With r2SCAN meta-GGA, we obtain for tetragonal MgCo₄P₂ (#136) a modulus of rigidity of 77.5 GPa, a Young's modulus of 203 GPa, a negative ratio of transverse to axial strain of 0.31, a volumetric mass density of 6.51 g/cc, a B of 177 GPa and a universal anisotropy index A^U of 0.39.
With r2SCAN+rVV10, we obtain for triclinic C₉H₁₀EuNO₁₂ (#2) a modulus of rigidity of 13.4 GPa, a Young's modulus of 34.9 GPa, a negative ratio of transverse to axial strain of 0.30, a volumetric mass density of 2.43 g/cc, a B of 26.9 GPa and a universal anisotropy index A^U of 2.8.
With r2SCAN+rVV10, we obtain for Cs3Nb2Br9 (P63/mmc) a modulus of rigidity of 9.3 GPa, a Young's modulus of 23.4 GPa, a negative ratio of transverse to axial strain of 0.26, a volumetric mass density of 4.67 g/cc, a B of 16.2 GPa and a universal anisotropy index A^U of 0.11.
Calculations on cubic VCo₃ (#221) with r2SCAN meta-GGA yield a modulus of rigidity of 114 GPa, a Young's modulus of 293 GPa, a negative ratio of transverse to axial strain of 0.28, a volumetric mass density of 8.73 g/cc, a B of 223 GPa and a universal anisotropy index A^U of 2.1.